First-principles data

Calculations on a free-standing 3.04 nm thick (110) film of NiAl (Pm-3m) (15 atomic layers, with 8.6 H atoms/nm² adsorbed in an ordered layer on the top face) with r²SCAN yield a relaxed interlayer spacing (layers 1 and 2 from the top) of 2.013 Å, a relaxed interlayer spacing (layers 2 and 3 from the top) of 2.044 Å and a relaxed interlayer spacing (layers 3 and 4 from the top) of 2.021 Å.
Calculations on a freestanding 2.99 nm thick membrane with (100) surface orientation, made of Al (Fm-3m, #225) (15 atomic layers) with r²SCAN yield a relaxed interlayer spacing (layers 1 and 2 from the top) of 2.011 Å, a relaxed interlayer spacing (layers 2 and 3 from the top) of 2.007 Å and a relaxed interlayer spacing (layers 3 and 4 from the top) of 1.985 Å.
With r²SCAN, we obtain for a free-standing 0.75 nm thick (101) film of CuAl2 (I4/mcm) (12 atomic layers, both faces Al-terminated and cut 0.34 Å above the next Cu layer) a relaxed interlayer spacing (layers 1 and 2 from the top) of 0.259 Å, a relaxed interlayer spacing (layers 2 and 3 from the top) of 0.435 Å and a relaxed interlayer spacing (layers 3 and 4 from the top) of 1.132 Å.
With r²SCAN, we obtain for a freestanding 1.86 nm thick membrane with (111) surface orientation, made of Cu (Fm-3m, #225) (9 atomic layers, with 9 N atoms/nm² adsorbed in an ordered layer on the top face) (remark: the adsorbed layer is unstable against desorbing as molecules) a relaxed interlayer spacing (layers 1 and 2 from the top) of 2.109 Å, a relaxed interlayer spacing (layers 2 and 3 from the top) of 2.063 Å and a relaxed interlayer spacing (layers 3 and 4 from the top) of 2.074 Å.
With r²SCAN, we obtain for a free-standing 0.72 nm thick (0001) film of TaN (P-6m2) (5 atomic layers, both faces Ta-terminated) (remark: magnetic here, unlike the bulk, perhaps spuriously) a relaxed interlayer spacing (layers 1 and 2 from the top) of 1.470 Å, a relaxed interlayer spacing (layers 2 and 3 from the top) of 1.422 Å and a relaxed interlayer spacing (layers 3 and 4 from the top) of 1.422 Å.
With r²SCAN, we obtain for a free-standing 1.17 nm thick (010) film of NiSi (Pnma) (7 atomic layers, with 3.5 H atoms/nm² adsorbed in an ordered layer on the top face) a relaxed interlayer spacing (layers 1 and 2 from the top) of 1.528 Å, a relaxed interlayer spacing (layers 2 and 3 from the top) of 1.655 Å and a relaxed interlayer spacing (layers 3 and 4 from the top) of 1.660 Å.
Calculations on a freestanding 0.52 nm thick membrane with (100) surface orientation, made of Co (Fm-3m, #225) (3 atomic layers) with GGA-PBEsol yield a relaxed interlayer spacing (layers 1 and 2 from the top) of 1.692 Å and a relaxed interlayer spacing (layers 2 and 3 from the top) of 1.692 Å.
With r²SCAN, we obtain for a freestanding 1.51 nm thick membrane with (0001) surface orientation, made of Os (P6$_3$/mmc, #194) (7 atomic layers) a relaxed interlayer spacing (layers 1 and 2 from the top) of 2.082 Å, a relaxed interlayer spacing (layers 2 and 3 from the top) of 2.156 Å and a relaxed interlayer spacing (layers 3 and 4 from the top) of 2.173 Å.